Computed values

Formula; Symmetry; System; Functional; Remark; Result
H–Si(111) (one Si–H bond per surface Si); -; "band of the C-C stretch of CH3 bonded to C (mixed with the N-C stretch of CH2 bonded to C and N; the lower in wavenumber of 2 such; 3 modes per cell) at the reacting site after the step Si-H* + Hf(NEtMe)4 → Si-Hf(NEtMe)3* + HNEtMe, 1.2 nm² cell"; PBEsol; the product may have lower forms; intensity-weighted mean harmonic frequency 879 cm⁻¹
m-zirconia; -; Si_Zr–F_i pair, charge -1, C1 symmetry, local vibrational mode: the 4th highest of 4; r2SCAN; its lab check passed, but had no case like this; "ν_harm 911 cm⁻¹; harmonic LVM frequency ω with ³⁰Si instead of ²⁸Si as the defect Si atom 906 cm⁻¹; ω_harm (¹⁶O→¹⁸O, one O at 1.62 Å from defect Si) 879 cm⁻¹"
w-aluminum nitride; -; Zr_Al–H_i pair, charge 0, Cs symmetry, local vibrational mode: the highest of 3, mainly a stretch of Zr-H; PBEsol at r2SCAN's lattice; -; ν_harm 1791 cm⁻¹
low-cristobalite SiO2(101) (single-silanol coverage: 4.9 nm⁻²); -; band of the O-H stretch of OH bonded to Ru and Si (one mode per cell) at the reacting site after the step O-Ru(C5H5)* + H2O → O-Ru(OH)* + CpH (earlier: RuCp2 binds at O-H and loses Cp as CpH), 1.6 nm² cell; PBEsol; "such values missed their lab check in r2SCAN+rVV10; the product may have lower forms"; ν̃_harm 3564 cm⁻¹
bare Ir(111); -; band of the Si-H stretch of SiH bonded to three Ir (one mode per cell) at the reacting site after the step SiH3* → SiH2* + H* (earlier: SiH4 dissociates at its bond to H), 1.0 nm² cell; rev-vdW-DF2; "such values missed their lab check in r2SCAN+rVV10; one H had left the Si atom beforehand, which the equation doesn't show; the product may have lower forms"; ν̃_harm 2145 cm⁻¹
bare (101) facet of anatase-phase TiO2; -; band of the Mo-O stretch of O bonded to Mo and Ti (one mode per cell) at the reacting site before the step MoO2Cl* → MoO2* + Cl* (earlier: MoO2Cl2 dissociates at its bond to Cl), 1.2 nm² cell; rev-vdW-DF2; such values missed their lab check in r2SCAN+rVV10; ν̃_harm 856 cm⁻¹
4H-silicon carbide; P63mc, No. 186; Al_Si–C_i pair, 4H polytype, charge +3, Cs symmetry, local vibrational mode: the highest of 7 found about its light atoms, an asymmetric C-C-C stretch; RPBE at r2SCAN's lattice; further local modes may be missing; ν_harm 1640 cm⁻¹
diamond-cubic germanium; Fd-3m, No. 227; Si_Ge–O_i pair, at the measured lattice, charge 0, Cs symmetry, local vibrational mode: the 3rd highest of 4, mainly a stretch of Ge-Si; HSE06; -; harmonic wavenumber for a supercell of 64 lattice sites with single-k-point sampling 422 cm⁻¹
bare Ru(0001) surface; -; "band of the rock of CH3 bonded to N (mixed with the antisymmetric deformation of CH3 bonded to N; the highest in wavenumber of 3 such; 4 modes per cell) at the reacting site after the step Ti(NMe2)4 → Ti(NMe2)3* + NMe2*, 1.0 nm² cell"; rev-vdW-DF2; "such values missed their lab check in r2SCAN+rVV10; the product may have lower forms"; intensity-weighted mean harmonic frequency 1216 cm⁻¹
hydroxylated m-HfO2(-111) with 2.3 terminal and 2.3 bridging OH groups per nm²; -; band of the O-H stretch of OH bonded to Hf (one mode per cell) at the reacting site before the step O-H* + SiCl4 → O-SiCl3* + HCl, 1.3 nm² cell; PBEsol; such values missed their lab check in r2SCAN+rVV10; ν̃_harm 3704 cm⁻¹
zinc-blende gallium arsenide; F-43m, No. 216; B_Ga–Cu_Ga pair, charge -2, Cs symmetry, local vibrational mode: the 2nd highest of 3; r2SCAN; -; "ν_harm 476 cm⁻¹; harmonic wavenumber for a supercell of 64 lattice sites with single-k-point sampling 479 cm⁻¹; mode wavenumber in the harmonic approximation (defect B as B-10 rather than B-11) 498 cm⁻¹"
β-Si3N4(0001) with NH2 and NH coverages of 6.0 and 6.0 nm⁻²; -; "band of the C-H stretch of CH2 bonded to C and N (mixed with the C-H stretch of CH3 bonded to N; the lower in wavenumber of 2 such; 4 modes per cell) at the reacting site after the step N-H* + Hf(NEtMe)4 → N-Hf(NEtMe)3* + HNEtMe, 1.5 nm² cell"; PBEsol; "such values missed their lab check in r2SCAN+rVV10; the product may have lower forms"; intensity-weighted mean harmonic frequency 2805 cm⁻¹